## Ga3AlPBi3 (Pmm2), on the lattice of Ga3AlPSb3
r²SCAN results
⟨d_NN⟩: 2.557 Å
mean bond length between the Bi site and its 4 nearest neighbours: 2.644 Å

## trigonal Ti2HfS5Se (P3m1)
rVV10 results
remark: without LO-TO splitting
ω_max(Γ): 342 cm^-1

## Sr2LaSbO6 (C2/m)
GGA-PBEsol results
volume per atom: 15.0 Å³/atom

## cubic Cu8SeO3 (F-43m)
r²SCAN results
remark: doubtful: the cell and its end members may not have kept one structure
formation energy referenced to the Pn-3m phases of Cu2O and Cu2Se: 103.0 meV atom⁻¹

## monoclinic Fe3Co2 (C2/m)
MACE-MPA-0 (machine-learned potential) results
G_VRH: 92.18 GPa
isotropic Young's modulus in the Voigt–Reuss–Hill (VRH) scheme: 240.9 GPa
Poisson's ratio (Hill): 0.307
aggregate compressional wave velocity V_P: 6.385 km s⁻¹
isotropic aggregate V_S: 3.372 km s⁻¹
Debye temperature from elastic constants: 494.5 K

## rhombohedral RhAuS2 (R-3m)
HSE results
theoretical energy gap: 1.67 eV

## monoclinic PbInI2Br (Cm), cell parameters taken from InSnI2Br
HSE results
theoretical energy gap: 2.14 eV

## tetragonal SnGeSi4 (I-4m2), shear strain of +1.2% between the [110] and [001] directions
GFN1-xTB (tight binding) results
strain-induced change in total energy: 0.398 meV atom⁻¹
stress in shear: 0.457 GPa

## cubic Pt7Ru (Fm-3m)
GGA-PBEsol results
ρ(300 K): 18.6 micro-ohm cm

## monoclinic Pb2KRbS3 (Cm)
PET-MAD-S 1.6+D3(BJ) (machine-learned potential) results
volume per atom: 31.4 Å³/atom

## tetragonal WCaO4 (I4_1/amd)
r²SCAN results
K_0: 81 GPa
experiment: WCaO4 (scheelite, I41/a): bulk modulus 76.5 GPa (single crystal, 298 K, adiabatic)

## chalcopyrite CuBSe2, under uniaxial strain of +1.5% in the [110] direction
GGA-PBEsol results
volume per atom: 16.7 Å³/atom